monoclinic Bi2C2KNa2O13RbSi2 (P2) by r²SCAN+rVV10 -> electron band mass 1.00 m0
(310)-oriented orthorhombic C5O4Zr8 surface (Immm) by r²SCAN -> specific surface energy 1.48 J m-2
hexagonal GeMoSc (P-62m), spin-restricted by r²SCAN -> D_calc 6.79 g cm⁻³, E_coh 4.94 eV/atom, D(EF) 1.053 per eV per atom
MnFeNi4Rh2 (I4/mmm) by r²SCAN -> bulk modulus B 198 GPa
Ca3Ga2As2S2 (P63/mmc), neutral S vacancy by r²SCAN -> change in total supercell magnetisation on introducing a vacancy 0.00 Bohr magnetons
monoclinic AgAuNaO4Ta (P2/c) by HSE -> magnetic moment 0.00 Bohr magnetons per atom
orthorhombic GeN2ScTeZr5 (Pmmn) by GGA-PBEsol -> magnetic moment 0.00 Bohr magnetons per atom
trigonal HfMgN2 (P3m1) by r²SCAN -> average volume per atom 12.4 Å3/atom
triclinic ordered BeGe0.5Si3.5O9 (P1) by r²SCAN -> magnetic moment 0.00 Bohr magnetons per atom
monoclinic Cs8Cu3Li5Te8 (Pm) by HSE06+D3 -> average volume per atom 33.4 Å3/atom
orthorhombic In2MgRh (Cmcm) by r²SCAN -> magnetic moment 0.00 Bohr magnetons per atom
Na2LiAl13Te20 (P1), (1-11) surface by r²SCAN -> specific surface energy 0.24 J m-2